Compound	System	Theory	Remark	E_B(Ga 2p) − ⟨E_B(Ga 2p, defect-free film)⟩ [eV]
amorphous In-Ga mixed oxide with a molar In-to-Ga ratio of 1:1	Ga atom (neighbours O at 1.84, 1.89, 1.91 and 2.24 Å; H at 1.66 Å; nearest metal Ga at 2.98 Å; 1.66 Å from the defect) at an O vacancy holding one H (charge +1; as H on metal; the missing O was bonded to 2 In and 1 Ga; nearest metals Ga at 1.7 Å, In at 2.2 Å, In at 2.3 Å, In at 3.6 Å and In at 3.7 Å)	LAK ΔSCF on r2SCAN geometries	not checked against measurements; a learned potential made the glass; without the cell's charged background, about 0.2 eV higher per unit of positive charge	0.06